Computed values

We ran HSE06-D3(BJ)//r2SCAN+rVV10 on the reaction OH* + aniline → NHPh* + H2O on Si0.5Ge0.5(100), with OH on each dimer's Si and H on its Ge, on alternate sides of the row (simulation cell cross-section 1.22 nm²) (remark: r2SCAN+rVV10 missed its lab check on barriers; one random arrangement of the alloy) and found that its reaction barrier from the adsorbed state is 1.54 eV and its ΔE_TS (vs. separated reactants) is 0.71 eV.
When an O atom (bonded to 2 In and 1 Ga at 1.87 to 2.14 Å) in In-Ga-Zn oxide (amorphous, 2:1:1 metal atomic ratio) (melt-quench model no. 6, without defects) is calculated with HSE06 on r2SCAN geometries (remark: such values missed their lab check; a learned potential made the glass), the ¹⁷O C_Q is 5.23 MHz.
We ran r2SCAN+rVV10 on FE Hf0.5Zr0.5O2(001) (Pca2_1) between Si-terminated WSi2(001) plates with no voltage across them (8 cation planes thick, ordered alloy, tetragonal WSi2 strained to fit the film, abrupt single-domain model, polarization counted from cubic fluorite, polarized from bottom to top, with one O moved from the film's outermost layer into the electrode at the bottom interface, one per 53 Å², neutral cell, planes counted from the interface that the polarization points away from) (remark: not checked against measurements) and found that its electronic density of states D(E_F) in cation layer 1 is 0.045 per eV per cation, its electronic density of states D(E_F) in cation layer 2 is 0.0013 per eV per cation, its electronic density of states D(E_F) in cation layer 3 is 0.00010 per eV per cation, its electronic density of states D(E_F) in cation layer 4 is 1.1e-05 per eV per cation, its electronic density of states D(E_F) in cation layer 5 is 2.5e-05 per eV per cation and its electronic density of states D(E_F) in cation layer 6 is 0.00032 per eV per cation.
We ran r2SCAN on r2SCAN+rVV10 geometries on an N atom (bonded to 2 C and Hf) of intact adsorbed HfCp(NMe2)3 on clean a-InGaZnO4 slab (adsorption density 0.86 nm⁻²) (remark: one small patch, and a learned potential made the glass) and found that its Bader charge on N in the ground state is -1.26 e, its QTAIM charge of N in the presence of the core hole, including the hole's charge is -1.20 e and its Bader electrons gained by the adsorbate upon core-hole creation (overestimates the charge transfer) is 0.17.